DFT results

crystal & symmetry & case & theory & remark & result \\
\hline
Ge3SSeTe & Cm & (0 1 0)-oriented surface, d_slab = 5.9 Å & LDA & doubtful: it includes the strain energy of another functional's geometry & γ$_{surf}$ 0.5 J/m^2 \\
tetragonal HfNi$_2$Si$_2$ & I4/mmm & Bi$_{Hf}$ defect, 1 in every 5 substituted & r2SCAN+SOC & - & average DOS within approximately ±0.4 eV of the Fermi level 0.483 states/eV per atom \\
monoclinic V$_2$SeS$_3$H$_2$ & Pm & - & vdW-DF2 & - & harmonic mean of the directional hole effective masses 1.643 m₀; median of the energy distribution of optical transitions 3.074 eV; ΔH$_{mix}$ relative to VSe$_2$H (R3m) and VS$_2$H (R3m) -1.36 meV/atom \\
half-Heusler ZrNiGe & F-43m & (110) surface, 6.2 Å film & HSE06 & doubtful: it includes the strain energy of another functional's geometry & γ$_{surf}$ 2.3 J/m^2 \\
rhombohedral Ag$_4$Al$_3$ & R$\bar{3}$m & (11$\bar{2}$0) surface, 7.2 Å thick layer & PBEsol & - & work function Φ 4.2 eV \\
tetragonal Nb$_5$Te$_4$ & I4/m & Pb$_{Nb}$ defect (12-fold site), 1 in every 15 substituted & r2SCAN-L & - & average DOS within approximately ±0.4 eV of the Fermi level 0.586 states/eV per atom \\
Hf2S3Se & Pm & sheet, 2 layers & r2SCAN+D3(BJ) & - & harmonic mean of the directional hole effective masses 0.250 m₀ \\
monoclinic SnGe$_3$Si$_6$ & Cm & neutral V$_{Si}$ defect (site 6 of 6), simulation box of 30 atoms & r2SCAN & - & mean outward relaxation of the nearest neighbours around the defect -0.577 Å; greatest distance moved by any host atom 2.047 Å \\
tetragonal Zr$_4$FeGa & P4/mcc & (110) surface, 9.1 Å thick layer & MACE-MPA-0 (machine-learned potential) & - & γ$_{surf}$ 1.7 J/m^2 \\
Ca6Cu6AsP3Sb2 & P-6 & - & HSE06 & doubtful: it includes the strain energy of another functional's geometry & ΔH$_{mix}$ relative to Ca$_3$Cu$_3$As$_2$Sb (P$\bar{6}$2m) and Ca$_3$Cu$_3$P$_2$Sb (P$\bar{6}$2m) 0.628 meV/atom \\
rhombohedral NaSmTe$_2$ & R$\bar{3}$m & (11$\bar{2}$0) surface, 4.5 Å thick layer & PBEsol & - & net magnetic moment μ 1.2 μB/atom \\
monoclinic Cs$_4$Co$_2$SeS$_3$F$_2$ & Cm & - & r2SCAN & doubtful & harmonic mean of the directional hole effective masses 1.956 m₀ \\
RbCuO & I4/mmm & Ba substituting for Rb, 1 in 12 & r2SCAN+rVV10 & doubtful: the moment doesn't fit the electron count, so bands are partly filled on this k-mesh & net spin magnetisation per cell 0.630 Bohr magnetons; largest on-site spin moment 0.018 Bohr magnetons \\
Cd2Zn3S2Te3 & R3m & neutral Zn interstitial, 30-atom cell & HSE06 & - & greatest distance moved by any host atom 1.104 Å \\
Y2PtAg & P4/mmm & - & PET-OMAD-S (machine-learned potential) & - & C$_{44}$ 39.14 GPa; Poisson's ratio (Hill) 0.330; longitudinal sound velocity v$_l$ (polycrystalline) 3.791 km/s; transverse acoustic velocity v$_T$ in polycrystalline form 1.912 km/s; Debye temperature from elastic wave velocities 228.8 K \\
RuTlOCl4 & C2/m & - & rVV10 & - & formation energy -1.0 eV atom⁻¹ \\
rhombohedral SnGe$_2$Si$_4$ & R3m & neutral V$_{Si}$ defect (site 5 of 8), 42-atom host supercell, chemical potentials taken from the elemental phases & TM & doubtful: it includes the strain energy of another functional's geometry & energy of formation 1.2 eV \\
trigonal GaAl$_3$B$_2$As$_6$ & P3m1 & Se$_{As}$ defect (site 3 of 6), 1 in every 24 substituted & rev-vdW-DF2 & - & calculated gap between the highest occupied and lowest unoccupied levels 0.000 eV \\
tetragonal ScNbGe & P4/nmm & (001) surface, 14.8 Å thick layer & r2SCAN+SOC & - & γ$_{surf}$ 1.1 J/m^2 \\
monoclinic CaZnP & C2/m & (110) surface, 3.7 Å thick layer & HSE06 & - & electron affinity χ 3.1 eV \\
monoclinic Ba$_3$Zn$_4$Ga$_2$ & C2/m & neutral Ga$_{Zn}$ defect (next to 2 Ga and 1 Zn), 27-atom host supercell, chemical potentials taken from the elemental phases & HSE06 & doubtful: it includes the strain energy of another functional's geometry & energy of formation -0.6 eV \\
orthorhombic Na$_3$Sr$_2$CaSb$_2$Bi & Amm2 & neutral V$_{Na}$ defect (site 2 of 2), simulation box of 36 atoms & B3LYP & - & calculated gap between the highest occupied and lowest unoccupied levels 0.000 eV \\
Pb3SnSe4 & I4/mmm & (100) surface, 9.1 Å film & BEEF-vdW & - & electron affinity χ 3.9 eV \\
orthorhombic Tm$_2$Ni$_2$Al & Immm & - & PBEsol & - & net magnetic moment μ 0.5 μB/atom \\
tetragonal dimagnesium silicide & P4/nmm & (100) surface, 6.2 Å thick layer & PBEsol & - & γ$_{surf}$ 0.9 J/m^2 \\
monoclinic Mg$_3$GeSi$_4$N$_8$ & C2 & neutral V$_{Si}$ defect (site 2 of 3), 32-atom host supercell, chemical potentials taken from the elemental phases & HSE06 & doubtful: it includes the strain energy of another functional's geometry & energy of formation 4.7 eV \\
tetragonal MgNi$_3$ & P$\bar{4}$m2 & neutral V$_{Ni}$ defect (16-fold site), simulation box of 24 atoms & r2SCAN+rVV10 & - & average DOS within approximately ±0.4 eV of the Fermi level 0.976 states/eV per atom \\
hexagonal TaNiSi & P$\bar{6}$2m & neutral V$_{Ta}$ defect, simulation box of 27 atoms & TM & - & average DOS within approximately ±0.4 eV of the Fermi level 0.580 states/eV per atom \\
tetragonal Al$_4$PAs$_3$ & I$\bar{4}$2m & neutral Al$_{As}$ defect (site 2 of 2), simulation box of 64 atoms & LDA & - & net spin magnetisation per cell 1.961 Bohr magnetons; largest on-site spin moment 0.571 Bohr magnetons \\
Pb4CdS5 & I4 & (110) surface, 19.4 Å film & PET-OMat-S (machine-learned potential) & - & γ$_{surf}$ 0.2 J/m^2 \\
BaSr2Ag6 & P6/mmm & neutral Sr vacancy, 27-atom cell & r2SCAN & - & average DOS within approximately ±0.4 eV of the Fermi level 0.355 states/eV per atom \\
tetragonal Ca$_2$Cu$_3$ZnGe$_4$ & P$\bar{4}$m2 & neutral B$_{i}$ defect, 30-atom host supercell, chemical potentials taken from the elemental phases & PET-MAD-S 1.6 (machine-learned potential) & - & energy of formation 2.6 eV \\